| compound | symmetry | case | method | remark | result |
|---|---|---|---|---|---|
| monoclinic calcium yttrium oxide CaYO$_{4}$ | Cm | - | r²SCAN | - | cell parameter a 6.659 Å; b 3.779 Å; lattice constant c 6.467 Å; lattice parameter β (conventional cell) 96.82 deg |
| V (vanadium) | - | film with its surfaces parallel to the (111) planes, ≈8 Å thick, V → Ta substitution at the outermost V sites | HSE06 | - | theoretical band-gap energy 0.00 eV |
| rhombohedral In$_{6}$PAs$_{5}$ | R3 | substitutional germanium impurity at the arsenic site (site 2 of 3), 1 in every 20 substituted | PBEsol | doubtful | substitution energy E$_{sub}$ 1.19 eV |
| tetragonal ordered GaAs$_{0.625}$Sb$_{0.375}$ | P-4 | neutral gallium on the antimony site (site 1 of 2), 32 atoms per supercell, pure elements as reference | PET-OMat-S (machine-learned potential) | - | E$_{form}$ 1.17 eV |